Simulation summary

Formula & System & Method & Remark & O-N bond length [Å] & Highest harmonic wavenumber of the defect's atoms, with the host held [cm-1] & Bader charge of that O [e] & Bader charge of that N [e] \\
\hline
substitutional nitrogen impurity (N_O) in an amorphous oxide of In and Ga in the atomic ratio 1:2 & charge +1, as N bonded to an O, with O bonded to Ga at 1.91 Å, In at 2.43 Å, and N bonded to Ga at 1.92 Å, Ga at 1.93 Å, In at 2.32 Å & DFT-r2SCAN & a learned potential made the glass & 1.504 & 818 & -0.87 & -0.90 \\
substitutional nitrogen impurity (N_O) in an amorphous oxide of In and Ga in the atomic ratio 1:1 & charge +1, as N bonded to an O, with O bonded to Ga at 1.98 Å, Ga at 2.12 Å, and N bonded to Ga at 1.97 Å, Ga at 2.01 Å, In at 2.25 Å & DFT-r2SCAN & a learned potential made the glass & 1.441 & 941 & -0.87 & -0.87 \\
substitutional nitrogen impurity (N_O) in amorphous In-Ga-Zn-O of composition In:Ga:Zn = 4:1:1 & charge +1, as N bonded to an O, with O bonded to In at 2.16 Å, Zn at 2.21 Å, In at 2.27 Å, and N bonded to Ga at 1.95 Å, In at 2.15 Å, In at 2.32 Å & DFT-r2SCAN & a learned potential made the glass & 1.519 & 802 & -0.89 & -0.90 \\
substitutional nitrogen impurity (N_O) in an amorphous oxide of In and Ga in the atomic ratio 2:1 & charge +1, as N bonded to an O, with O bonded to In at 2.10 Å, In at 2.17 Å, and N bonded to Ga at 1.99 Å, Ga at 2.02 Å, In at 2.30 Å & DFT-r2SCAN & a learned potential made the glass & 1.468 & 870 & -0.86 & -0.85 \\
substitutional nitrogen impurity (N_O) in amorphous In-Ga-Zn-O of composition In:Ga:Zn = 1:4:1 & charge +1, as N bonded to an O, with O bonded to Ga at 1.86 Å, Zn at 2.37 Å, and N bonded to Ga at 1.98 Å, Ga at 2.02 Å, Ga at 2.04 Å & DFT-r2SCAN & a learned potential made the glass & 1.475 & 891 & -0.88 & -0.91 \\
substitutional nitrogen impurity (N_O) in an amorphous oxide of Ga and Zn in the atomic ratio 1:5 & charge +1, as N bonded to an O, with O bonded to Zn at 1.90 Å, Zn at 2.12 Å, and N bonded to Zn at 1.95 Å, Ga at 1.95 Å, Zn at 1.99 Å & DFT-r2SCAN & a learned potential made the glass & 1.544 & 751 & -0.84 & -0.93 \\
N on O's site in amorphous InGaZnO4 of low density (4.75 g/cm³) & charge +1, as N bonded to an O, with O bonded to Zn at 1.89 Å, In at 2.20 Å, and N bonded to Ga at 1.88 Å, Zn at 1.99 Å, Zn at 2.00 Å, Zn at 2.46 Å & DFT-r2SCAN & a learned potential made the glass; the holes would rather be in the valence band & 1.506 & 830 & -0.86 & -0.93 \\
substitutional nitrogen impurity (N_O) in amorphous In-Ga-Zn-O of composition In:Ga:Zn = 2:2:1 & charge +1, as N bonded to an O, with O bonded to Zn at 1.96 Å, In at 2.20 Å, Ga at 2.31 Å, and N bonded to Ga at 1.94 Å, Ga at 2.00 Å, Zn at 2.08 Å & DFT-r2SCAN & a learned potential made the glass & 1.547 & 760 & -0.91 & -0.95 \\